r²SCAN molecular dynamics predicts that the recoil ejection of AlF from the surface of F-for-OH exchanged (5.4 nm⁻²) reconstructed amorphous Al2O3 with OH (kick along the outward normal to the group AlF as a whole with ligands that it shared with its neighbours, which has 3 Al-O and 1 F-Al bonds to the surface and whose Al lies 2.24 Å below the highest atom, 1.11 nm² cell at 0 K, one trajectory after a recoil of 21.57 eV, the departing fragment being the kicked atoms with any ligands that hung on them, less any that have broken away) (remark: a learned potential made the glass) has a M_frag (atomic spheres) at 5.72 fs of 0.00 μ_B, a M_frag (atomic spheres) at 11.66 fs of 0.00 μ_B, a M_frag (atomic spheres) at 16.81 fs of 0.00 μ_B, a M_frag (atomic spheres) at 24.27 fs of 0.00 μ_B, a M_frag (atomic spheres) at 30.82 fs of 0.00 μ_B and a M_frag (atomic spheres) at 39.83 fs of 0.00 μ_B.